r2SCAN+rVV10 gives SiCl₃ in C2/m a nearest neighbours (Si–Cl) of 2.03 Å.
HSE06 gives Dy₂NiAs₂ in P6₃/mmc a undoped carriers of each sign (300 K) of 6.8e+20 per cm³, a undoped carriers of each sign (600 K) of 7.5e+20 per cm³ and a undoped carriers of each sign (900 K) of 8.3e+20 per cm³.
r2SCAN+rVV10 gives PtGeSeS₂ in C2/m (600 K) a frequency below which heat is carried (50%) of 57 cm-1 and a frequency below which heat is carried (90%) of 118 cm-1.
r2SCAN gives NiInCr₄Se₈ in F4̄3m (remark: without LO-TO splitting) a highest zone-center phonon frequency of 291 cm⁻¹.
r2SCAN gives half-Heusler FeTiTe an elastic constant (C11) of 302 GPa, an elastic constant (C12) of 85.6 GPa and an elastic constant (C44) of 69.6 GPa.
r2SCAN+SOC predicts that holes in Ag₂ZnSnTe₂S₂ in Fmm2 (remark: The undoped crystal's own electrons and holes change the coefficient by 10 μV/K or more up to 10²⁰ per cm³ at 300 K, up to 10²⁰ at 600 K and up to 10²⁰ at 900 K, and the second set's often at heavier doping and lower temperature too. Those values hang on the overlap, and on giving electrons and holes the same relaxation time. r2SCAN can close a real gap. HSE06 gives these bands a gap of 0.24 eV) has a Seebeck coefficient at 300 K (doping 1e+18 per cm³) of 19 μV/K, a Seebeck coefficient at 300 K (doping 1e+19 per cm³) of 55 μV/K, a Seebeck coefficient at 300 K (doping 1e+20 per cm³) of 165 μV/K and a Seebeck coefficient at 300 K (doping 1e+21 per cm³) of 54 μV/K.
r2SCAN gives NaGe₂N₃ in Cmc2₁ a mean phonon frequency (Na) of 213 cm-1, a mean phonon frequency (Ge) of 282 cm-1 and a mean phonon frequency (N) of 577 cm-1.
r2SCAN+rVV10 gives Al₂Se₂S in I4₁md a mean on site force constant (Al) of 186 N/m, a mean on site force constant (Se) of 150 N/m and a mean on site force constant (S) of 135 N/m.